Computed values

[r2SCAN ΔSCF on r2SCAN+rVV10 geometries] clean Pd(111) surface, Br atom (bonded to 3 Pd of the surface) of reacted HBr (split into Br (on Pd) and H (on Pd)), 0.95 nm⁻² coverage (remark: other products may be lower): core-level Br 3d5/2 binding energy (from the Fermi level, calibrated to one measured line) = 68.56 eV
[r2SCAN with semicore states] amorphous Ga-Zn oxide (Ga:Zn = 5:1), Ga atom (bonded to 6 O at 1.89 to 2.12 Å), defect-free, quenched sample 8 (remark: such values missed their lab check; a learned potential made the glass; the sign means little, as η is near 1): quadrupole coupling C_Q of ⁷¹Ga = -17.0 MHz